Calculated properties

O-precovered Ru(0001) (0.25 ML, hcp sites, 2×2), Si atom (bonded to 2 H and 2 I, and to O of the surface) of intact adsorbed SiH2I2, adsorbed at a surface density of 0.99 × 10¹⁴ per cm²
functional: RPBE ΔSCF on r2SCAN+rVV10 geometries
remark: not checked against measurements; at best metastable, as a reacted form is lower
E_B(Si 2p3/2) + Φ(adsorbate-free surface) − E_B(Si 2p3/2, Si bonded to 2 H and 2 I in SiH2I2 gas): -2.28 eV

vacancy-compensated Sc-doped Pca2₁ HfO2, Sc on 6.25% of cation sites and vacancies on 1.56% of O sites, film orientation (111), biaxial strain +3%, alloy model: one Hf30Sc2O63 SQS, domain state: single, tensor axes: 1 = long axis, 3 = P direction from the fluorite reference
functional: DFT-r2SCAN
remark: not checked against measurements
elastic tensor component C11: 95 GPa
elastic tensor component C22: 332 GPa
elastic tensor component C33: 340 GPa
elastic tensor component C23: 71 GPa
elastic tensor component C13: -19 GPa
elastic tensor component C12: 6 GPa

one Co atom on free-standing pristine monolayer h-BN
functional: HSE06+rVV10 on r2SCAN+rVV10 geometries
remark: not checked against measurements; assumes that the spin changes freely
trans-sheet penetration energy barrier measured from the as-landed position: 6.22 eV

a (111) superlattice of perovskite SrTiO3 and SrHfO3, 1 and 3 cation planes in turn, stress-free, space group P21/c, pseudocubic axes a ≤ b ≤ c, single domain at 0 K and fixed strain
functional: DFT-PBEsol
remark: not checked against measurements; omits the quantum motion that keeps real SrTiO3 non-polar
ε_r (E ⊥ layers, between ±1 MV/cm): 40.3
P(1 MV/cm) − P(0) normal to the layers: 3.48 μC cm⁻²
stored energy density at an out-of-plane field of 1 MV/cm: 1.74 J/cm³